Computed values

monoclinic Cs1 Cu1 F6 Ru1 [C2/c, monoclinic] / DFT-HSE06 / calculated band-gap energy: 2.34 eV
orthorhombic Au6 Hf1 Pd5 [Immm, orthorhombic] / DFT-r2SCAN / ΔH_f: -0.32 eV atom⁻¹
tetragonal Co1 In4 Sc5 [P4/mmm, tetragonal] / DFT-r2SCAN / average interband dielectric loss factor ε″ over the 800–2500 nm band: 26
tetragonal Ag1 O2 Y2 [I4/mmm, tetragonal] / DFT-r2SCAN / mean Bader atomic volume of silver: 35.0 Å^3 / mean Bader atomic volume of yttrium: 14.5 Å^3 / mean Bader atomic volume of oxygen: 13.5 Å^3
orthorhombic Bi1 Sb2 Sc3 [Immm, orthorhombic] / r2SCAN+rVV10 / N(E_F) including spin-orbit coupling: 0.16 per eV per atom
triclinic Cu3 Mo2 O9 [P-1, triclinic] / DFT-r2SCAN / VB1–VB2 splitting in the spin channel of the VBM: 0.01 eV
TbOs2Si2 [I4/mmm] / DFT-r2SCAN / main component V_zz of the EFG tensor at Si: 1.78 ×10²¹ V/m² / EFG asymmetry parameter η at the Si site: 0.00
tetragonal Al3 La1 Mg1 [I-4m2, tetragonal] / DFT-r2SCAN / lightness (L*): 81 / CIELAB a*: 3 / colour coordinate b*: -3 / CIELAB chroma C*: 4
monoclinic Fr1 Ga1 H1 O10 P3 [C2, monoclinic] / DFT-r2SCAN / NN H–O separation: 1.19 Å / NN P–O separation: 1.50 Å / NN Ga–O separation: 1.94 Å / NN Fr–O separation: 3.10 Å
triclinic K1 La1 S4 V1 [P-1, triclinic] / r2SCAN+rVV10 / cell volume per atom: 26.0 Å3/atom
Na2Pb(BO3)2 [R-3] / DFT-r2SCAN / calculated E_g^dir (with SOC): 2.91 eV
orthorhombic Fe2 Rb1 S3 [Cmcm, orthorhombic] / DFT-r2SCAN / main component V_zz of the EFG tensor at Rb: 0.92 ×10²¹ V/m² / EFG asymmetry parameter η at the Rb site: 0.18 / magnitude of C_Q(Rb): 2.96 MHz / highest nuclear quadrupole resonance frequency of rubidium: 1.49 MHz / main component V_zz of the EFG tensor at Fe: 3.05 ×10²¹ V/m² / EFG asymmetry parameter η at the Fe site: 0.49
tetragonal Al4 Cr1 Ni15 [P4/mmm, tetragonal] / DFT-r2SCAN / NN Cr–Ni separation: 2.48 Å / NN Ni–Al separation: 2.48 Å / Ni–Ni nearest-neighbor distance: 2.48 Å
orthorhombic Ag7 Ga2 Zn3 [Fmmm, orthorhombic] / DFT-r2SCAN / ε_2^inter(0.5 eV): 120 / ε_2^inter(0.75 eV): 60 / ε_2^inter(1 eV): 36 / ε_2^inter(1.25 eV): 27 / ε_2^inter(1.5 eV): 20 / ε_2^inter(2 eV): 15
monoclinic O5 Pa1 Ta1 [C2/c, monoclinic] / DFT-r2SCAN / electron effective mass m*: 1.10 mₑ
monoclinic As1 Mg1 Rb1 S3 [P2₁/m, monoclinic] / DFT-HSE06 / calculated band-gap energy: 2.00 eV